Computed values

With rigid-ion Morse (force field), we obtain for beta-quartz silica (+2.4% equibiaxial strain in (101̄0)) an energy relative to the unstrained cell of 10.45 meV/atom and a mean in-plane stress, positive in tension of 4.988 GPa.

Calculations on monoclinic Mg₅In₂ [C2/m] ((100) biaxial strain, ε∥ = +3%, ε⊥ = 0) with PET-MAD-S 1.6 (machine-learned potential) (remark: doubtful) yield an energy relative to the unstrained cell of 12.55 meV/atom and a mean in-plane stress, positive in tension of 2.734 GPa.

With rigid-ion Morse (force field), we obtain for tetragonal zirconia (-1% equibiaxial strain in (110)) (remark: doubtful) an energy relative to the unstrained cell of 5.282 meV/atom and a mean in-plane stress, positive in tension of -7.796 GPa.

With LDA, we obtain for cubic rubidium hexabromostannate (+1.5% equibiaxial strain in (110)) an energy relative to the unstrained cell of 2.064 meV/atom and a mean in-plane stress, positive in tension of 0.705 GPa.

With Stillinger-Weber (force field), we obtain for CdZn5S4Se2 [P3m1] (+0.8% uniaxial strain along [1-100]) an energy relative to the unstrained cell of 0.395 meV/atom and a uniaxial stress, positive in tension of 0.741 GPa.

Calculations on monoclinic ordered Hf₀.₅Ti₀.₅O₂ [Pc] (-1.6% equibiaxial strain in (001)) with PBEsol yield an energy relative to the unstrained cell of 5.994 meV/atom and a mean in-plane stress, positive in tension of -5.700 GPa.

With CHGNet 0.3.0 (machine-learned potential), we obtain for TaTiN2 [P4/mmm] (+1.6% biaxial strain in the (001) plane) an energy relative to the unstrained cell of 3.952 meV/atom and a mean in-plane stress, positive in tension of 3.996 GPa.

Calculations on a freestanding sheet of ordered AlSe₀.₅S₀.₅ (biaxial in-plane strain ε = -1.5%) with PBEsol yield an energy relative to the unstrained cell of 4.666 meV/atom and a mean in-plane stress, positive in tension of -1.629 N/m.

With PBE, we obtain for trigonal In₈N₅P₃ [P3m1] (+1.5% equibiaxial strain in (0001)) an energy relative to the unstrained cell of 3.682 meV/atom and a mean in-plane stress, positive in tension of 2.140 GPa.

Calculations on cubic cadmium sulfide [F4̄3m] (uniaxial strain ∥ [001]: +2%) with PBEsol yield an energy relative to the unstrained cell of 0.777 meV/atom and a uniaxial stress, positive in tension of 0.588 GPa.

Calculations on cubic cesium cadmium chloride ((001) biaxial strain, ε∥ = +3%, ε⊥ = 0) with LDA yield an energy relative to the unstrained cell of 12.35 meV/atom and a mean in-plane stress, positive in tension of 2.571 GPa.

With PBEsol, we obtain for trigonal Ga₅AlN₆ [P31m] (+4.5% equibiaxial strain in (0001)) an energy relative to the unstrained cell of 54.90 meV/atom and a mean in-plane stress, positive in tension of 16.26 GPa.

With PET-OMAD-S (machine-learned potential), we obtain for Ni2Cu3 [I4/mmm] (+3% uniaxial strain along [110]) an energy relative to the unstrained cell of 2.895 meV/atom and a uniaxial stress, positive in tension of 3.023 GPa.

Calculations on tetragonal Ba₂SrTi₃O₉ [P4/mmm] (uniaxial strain ∥ [001]: +0.5%) with MACE-MPA-0 (machine-learned potential) yield an energy relative to the unstrained cell of 0.226 meV/atom and a uniaxial stress, positive in tension of 1.132 GPa.

Calculations on rhombohedral ordered Sn₀.₁Ge₀.₇Si₀.₂ [R3m] ((0001) biaxial strain, ε∥ = +2.25%, ε⊥ = 0) with PET-OMat-S (machine-learned potential) yield an energy relative to the unstrained cell of 10.48 meV/atom and a mean in-plane stress, positive in tension of 2.905 GPa.

With PBEsol, we obtain for cubic Li₃NbS₄ [P4̄3m] (+0.75% equibiaxial strain in (001)) an energy relative to the unstrained cell of 0.152 meV/atom and a mean in-plane stress, positive in tension of 0.238 GPa.

Calculations on trigonal Hf₃Zr₃Al₆C₁₀ [P3m1] (+3% equibiaxial strain in (112̄0)) with r2SCAN (remark: doubtful) yield an energy relative to the unstrained cell of 29.37 meV/atom.

Calculations on monoclinic PbSi₅Ge₄C₂ [Cm] (+1.5% equibiaxial strain in (001)) with PET-OMat-S (machine-learned potential) yield an energy relative to the unstrained cell of 4.470 meV/atom and a mean in-plane stress, positive in tension of 2.460 GPa.

Calculations on BaMgC2O6 [R-3m] (+0.75% biaxial strain in the (10-10) plane) with PET-OMAD-S (machine-learned potential) yield an energy relative to the unstrained cell of 0.594 meV/atom and a mean in-plane stress, positive in tension of 1.033 GPa.

With PBEsol, we obtain for orthorhombic LaNiZn₂ [Cmmm] (uniaxial strain ∥ [010]: +1.2%) (remark: doubtful) an energy relative to the unstrained cell of 0.575 meV/atom.

With PBEsol, we obtain for a freestanding sheet of HfZrSn₂Se₈ (biaxial in-plane strain ε = -1.5%) an energy relative to the unstrained cell of 5.194 meV/atom and a mean in-plane stress, positive in tension of -1.218 N/m.

With PBEsol, we obtain for rhombohedral ordered In₁.₅Al₀.₅O₃ [R3] (uniaxial strain ∥ [11̄00]: +1.5%) an energy relative to the unstrained cell of 1.686 meV/atom and a uniaxial stress, positive in tension of 3.252 GPa.

With PBEsol+D3(BJ), we obtain for monoclinic ordered Hg₀.₅Zn₀.₅S [Cm] (-1.5% equibiaxial strain in (010)) an energy relative to the unstrained cell of 2.475 meV/atom and a mean in-plane stress, positive in tension of -1.161 GPa.

With PBE, we obtain for tetragonal CPb₃ [P4̄m2] (+2% equibiaxial strain in (001)) (remark: doubtful) an energy relative to the unstrained cell of 4.218 meV/atom.